Calculated properties

crystal	space group	theory	result	measured
InGaS2	Pmn2_1	DFT (r2SCAN)	density 4.45 g/cm³	-
LiGe2P2	R-3m	r²SCAN+rVV10	density 3.90 g/cm³; decomposition energy (negative if stable) 55 meV atom⁻¹; atomisation energy per atom 3.59 eV atom⁻¹; N(E_F) 0.25 per eV per atom	-
Nb2RuH2	I4/mmm	DFT (r2SCAN)	density 9.02 g/cm³; atomisation energy per atom 4.98 eV atom⁻¹; N(E_F) 0.72 per eV per atom	-
SrTiGeO5	Cc	DFT (r2SCAN)	density 4.68 g/cm³; decomposition energy (negative if stable) -18 meV atom⁻¹; atomisation energy per atom 5.93 eV atom⁻¹	-
Ba6Sn2C	Fm-3m	DFT (r2SCAN)	density 5.13 g/cm³; atomisation energy per atom 3.31 eV atom⁻¹	-
magnesium diazide (Mg(N3)2)	C2/m	r²SCAN+rVV10	density 2.04 g/cm³; atomisation energy per atom 4.33 eV atom⁻¹	-
YB2C2	Pbam	DFT (r2SCAN)	density 4.25 g/cm³; decomposition energy (negative if stable) 33 meV atom⁻¹; atomisation energy per atom 6.85 eV atom⁻¹; N(E_F) 0.19 per eV per atom	-
KBi	P4/mmm	r²SCAN+rVV10	density 6.23 g/cm³; decomposition energy (negative if stable) 43 meV atom⁻¹; atomisation energy per atom 2.16 eV atom⁻¹; N(E_F) 0.33 per eV per atom	-
Al2Si3C3N2	R3m	DFT (r2SCAN)	density 3.24 g/cm³; atomisation energy per atom 6.16 eV atom⁻¹	-
SrCaNb2O6	Pmc21	DFT (r2SCAN)	density 5.37 g/cm³; atomisation energy per atom 6.44 eV atom⁻¹; N(E_F) 0.301 per eV per atom	-
barium hexafluorostannate (BaSnF6)	R-3	DFT (r2SCAN)	density 5.26 g/cm³; decomposition energy (negative if stable) -105 meV atom⁻¹; atomisation energy per atom 4.69 eV atom⁻¹	-
Ni2H	Pn-3m	DFT (r2SCAN)	density 8.02 g/cm³; decomposition energy (negative if stable) 116 meV atom⁻¹; atomisation energy per atom 3.77 eV atom⁻¹; N(E_F) 1.18 per eV per atom	-
copper indium ditelluride (CuInTe2)	I-42d	rev-vdW-DF2	density 5.86 g/cm³; decomposition energy (negative if stable) -24 meV atom⁻¹	density = 6.1 g/cm³ (chalcopyrite)
BaSrB4C4	P4/m	DFT (r2SCAN)	density 4.15 g/cm³; decomposition energy (negative if stable) 36 meV atom⁻¹; atomisation energy per atom 6.22 eV atom⁻¹	-
LaPt3Al2	P6/mmm	DFT (r2SCAN)	density 11.87 g/cm³; decomposition energy (negative if stable) 0 meV atom⁻¹; atomisation energy per atom 5.88 eV atom⁻¹; N(E_F) 0.31 per eV per atom	-
vacancy-ordered double perovskite Rb2ZrCl6	Fm-3m	r²SCAN+rVV10	density 3.10 g/cm³; decomposition energy (negative if stable) -133 meV atom⁻¹; atomisation energy per atom 4.07 eV atom⁻¹	density = 2.94 g/cm³ (298 K)
o-MgB12C2	-	DFT (r2SCAN)	density 2.72 g/cm³; decomposition energy (negative if stable) -37 meV atom⁻¹; atomisation energy per atom 6.28 eV atom⁻¹	-
indium(II) selenide (InSe)	I4/mcm	DFT (r2SCAN)	density 5.69 g/cm³; decomposition energy (negative if stable) 114 meV atom⁻¹; atomisation energy per atom 3.03 eV atom⁻¹	InSe (phase not stated): density = 5.55 g/cm³
MgSc2Te4	Fd-3m	DFT (r2SCAN)	density 4.67 g/cm³; decomposition energy (negative if stable) 4 meV atom⁻¹; atomisation energy per atom 4.02 eV atom⁻¹	-
LiMgIrGe	F-43m	DFT (PBEsol)	density 8.64 g/cm³; N(E_F) 0.44 per eV per atom	-
LaBiCu2S4	Pm	DFT (r2SCAN)	density 5.65 g/cm³; decomposition energy (negative if stable) 61 meV atom⁻¹; atomisation energy per atom 4.19 eV atom⁻¹	-
LiBa3N	P63/mmc	r²SCAN+rVV10	density 3.59 g/cm³; atomisation energy per atom 3.02 eV atom⁻¹; N(E_F) 0.60 per eV per atom	-
Hf10In3Sb3	P-62m	DFT (r2SCAN)	density 11.91 g/cm³; decomposition energy (negative if stable) 19 meV atom⁻¹; atomisation energy per atom 5.31 eV atom⁻¹; N(E_F) 0.45 per eV per atom	-
Pa4Ge3	I-43d	DFT (r2SCAN)	density 11.51 g/cm³; atomisation energy per atom 5.72 eV atom⁻¹; N(E_F) 1.414 per eV per atom	-
CeAsN	P4/nmm	DFT (r2SCAN)	density 6.46 g/cm³; atomisation energy per atom 5.19 eV atom⁻¹; N(E_F) 0.246 per eV per atom	-
LuYO2Te	P-3m1	DFT (r2SCAN)	density 7.63 g/cm³; decomposition energy (negative if stable) 92 meV atom⁻¹; atomisation energy per atom 6.40 eV atom⁻¹	-
K3Y2V3O12	Ia-3d	DFT (r2SCAN)	density 3.56 g/cm³; decomposition energy (negative if stable) 15 meV atom⁻¹; atomisation energy per atom 5.86 eV atom⁻¹	-
Ho2CrO6	C2/c	DFT (r2SCAN)	density 7.07 g/cm³; decomposition energy (negative if stable) 12 meV atom⁻¹	-
PtRhSe2I2	P2/m	r²SCAN+rVV10	density 7.16 g/cm³; decomposition energy (negative if stable) 93 meV atom⁻¹; atomisation energy per atom 3.69 eV atom⁻¹	-
RbAg3Te2	C2/m	r²SCAN+rVV10	density 6.55 g/cm³; decomposition energy (negative if stable) -19 meV atom⁻¹; atomisation energy per atom 3.01 eV atom⁻¹	-
AuSnSb8	R-3m	DFT (r2SCAN)	density 7.69 g/cm³; atomisation energy per atom 2.66 eV atom⁻¹; N(E_F) 0.462 per eV per atom	-
ScRh3H4	P-43m	DFT (r2SCAN)	density 8.02 g/cm³; decomposition energy (negative if stable) -64 meV atom⁻¹; atomisation energy per atom 4.17 eV atom⁻¹; N(E_F) 0.04 per eV per atom	-